Computed values

With r²SCAN, we obtain for KAg₂ZnF₅ (space group Immm) an E_above_hull of 51 meV per atom, a cohesive energy of 3.42 eV atom⁻¹ and a D_calc of 5.21 g/cm^3. With r2SCAN+rVV10 shifted to the HSE06 gap, we obtain for BaSn₂S₅ (space group Pccn) a calculated absorption onset relative to the band gap of 0.25 eV, a photon energy hν at the 10 per micron onset of direct absorption of 2.93 eV, an optical absorption coefficient for vertical transitions at a wavelength of 589 nm of 0.00 per μm and an ideal solar cell efficiency for a 0.5 μm thick absorber with direct absorption only of 8.1 %. Calculations on BaAuScSe₃ (space group P2₁/m) with r2SCAN+rVV10 yield a Sc quadrupolar coupling magnitude of 8.17 MHz and a highest zero-field quadrupole resonance frequency of the Sc nuclei of 1.65 MHz. Calculations on AcNi₂Ir₃ (space group P6/mmm) with r²SCAN yield a V/N of 17 Å^3/atom. Calculations on Rb₃Gd(BO₃)₂ (space group P3̄m1) with r²SCAN yield a magnetization of 0.42 T. With r2SCAN+rVV10, we obtain for BaPt₄Bi₁₂ (space group Im3̄) a D(EF) with spin-orbit interaction of 0.54 per eV per atom. Calculations on Ca₂BN₂H (space group Pnma) with r²SCAN yield a bulk modulus B of 72 GPa. Calculations on CaV3O5 (space group P21/m) with r2SCAN+U yield an elastic modulus c44 of 80.6 GPa, an elastic modulus c55 of 123 GPa, an elastic modulus c66 of 84.3 GPa, an elastic modulus c15 of -6.3 GPa, an elastic modulus c25 of 3.6 GPa and an elastic modulus c35 of -6.9 GPa.